Calculated properties

Formula; Space group; System; Theory; Remark; Result
TiTaMoRh(110) surface; F-43m; 8.8 Å slab; MGGAC; -; near-Fermi-level density of states (DOS, window half-width ≈ 0.2 eV) 0.629 states/eV per atom
Sc3Sb2Te; -; (010) film, about 12 Å thick ({110} on the underlying cubic axes); optB88-vdW; -; work function φ 4.31 eV
Li2UBr6(110) surface; C2/m; 11.3 Å slab; HISS; -; E_vac − E_VBM 8.35 eV
WReSn; I4/mmm; -; GGA-PBEsol; doubtful; near-Fermi-level density of states (DOS, window half-width ≈ 0.4 eV) 0.432 states/eV per atom
SrCa4Ag2; P21/m; neutral v_{Ca} (3-fold site), 28-atom supercell, elemental reference states; GGA-PBEsol; -; defect formation energy 1.38 eV
CaAg2Si2; Fmmm; -; r²SCAN; -; "lattice parameter along the a axis 6.011 Å; b 6.016 Å; c-axis lattice parameter 10.54 Å; density 5.439 g/cm3; ⟨d_NN⟩ 2.595 Å; avg. distance from Si to its 5 NNs 2.535 Å"
NbMn8Ru3; P3m1; neutral Ru-on-Mn antisite (site 2 of 4), 36-atom cell; HSEsol; -; near-Fermi-level density of states (DOS, window half-width ≈ 0.4 eV) 0.737 states/eV per atom
Cd3Hg2Se2Te3; Cm; neutral v_{Cd} (next to 1 Se and 3 Te), 30-atom supercell, elemental reference states; vdW-DF2; doubtful: it includes the strain energy of another functional's geometry; defect formation energy 1.26 eV
Nb14MoRh; P4/mmm; neutral v_{Nb} (site 1 of 5), 32-atom supercell, elemental reference states; PET-OMAD-S (machine-learned potential); -; defect formation energy 2.54 eV
SrAuP(11-20) surface; P63/mmc; 6.5 Å slab; r²SCAN; -; "⟨d_NN⟩ 2.652 Å; extent of the slab's atomic coordinates along the surface normal 4.584 Å; minimum nearest-neighbour distance 2.410 Å"
Nb5Co4Ru2Pt; Imm2; -; HSE06; -; calculated energy gap 0.00 eV
Hf6CuGa2; P-62m; neutral v_{Ga}, periodic cell with 27 atoms; GGA-PBEsol; -; near-Fermi-level density of states (DOS, window half-width ≈ 0.4 eV) 0.968 states/eV per atom